DFT results

GaN4Sc3 [Pmmm, #47], Zr dopant on a Sc site (Zr_{Sc}) (site 3 of 4), 16.7% Zr by DFT-r2SCAN => a 3.145 Å, b-axis length 4.478 Å, c 12.57 Å, average bond length at the dopant site (6 nearest neighbors) 2.229 Å, change in cell volume per atom 1.106 %
Au4Ba2MgZn3 [P-4m2, #115] by DFT-r2SCAN => a 4.683 Å, c 10.62 Å
CoCu6Ni [P3m1, #156] by DFT-r2SCAN => a 2.500 Å, c 16.64 Å, density 9.202 g/cc, average distance from each atom to its closest neighbor 2.499 Å, shortest interatomic distance 2.497 Å
MnV10 [C2/m, #12] by DFT-r2SCAN => a 13.92 Å, b-axis length 4.160 Å, c 4.911 Å, density 6.590 g/cc, average distance from each atom to its closest neighbor 2.518 Å, conventional unit cell angle β 90.15 degrees
ZrFeCo4 [F-43m] by DFT-r2SCAN => a 6.731 Å, density 8.337 g/cc, average distance from each atom to its closest neighbor 2.513 Å, mean bond length at the Fe site for 16-fold coordination 2.821 Å
Se3Sn2Te [Pm, #6], Ge dopant on a Sn site (Ge_{Sn}) (next to 5 Se and 1 Te), 1 in 8 by r²SCAN+D3(BJ) => a 6.351 Å, b-axis length 3.879 Å, c 6.694 Å, average bond length at the dopant site (6 nearest neighbors) 2.642 Å, change in cell volume per atom -1.639 %
C2HfN4Ti5 [Pmm2, #25] by DFT-r2SCAN => a 3.062 Å, b-axis length 4.314 Å, c 9.189 Å
C2PTa4Zn [P-6m2, #187], Si dopant on a C site (Si_{C}), 1 in 8 by DFT-r2SCAN => a 3.265 Å, c 12.42 Å, average bond length at the dopant site (6 nearest neighbors) 2.376 Å, change in cell volume per atom 3.007 %
Al4Rh3Ru [Pmmm, #47] by DFT-r2SCAN => a 2.986 Å, b-axis length 4.200 Å, c 8.406 Å
Ga5MnSc6 [Immm, #71] by DFT-r2SCAN => a 4.683 Å, b-axis length 6.588 Å, c 14.00 Å, density 5.177 g/cc, average distance from each atom to its closest neighbor 2.808 Å, shortest interatomic distance 2.781 Å
SrPtGa3 [C2/c] by DFT-r2SCAN => a 6.341 Å, b-axis length 10.46 Å, c 6.060 Å
InPd3 [Pm-3m, #221], Sb dopant on an In site (Sb_{In}), 1 in 8 by DFT-r2SCAN => a 4.000 Å, average bond length at the dopant site (12 nearest neighbors) 2.820 Å, change in cell volume per atom 0.110 %